Computed values

Calculations on bronze-phase titanium dioxide with PBEsol+U yield a me* of 2.55 m_0. In experiments on TiO2 (anatase, I41/amd), the electron mass is 1 m_e (approximate).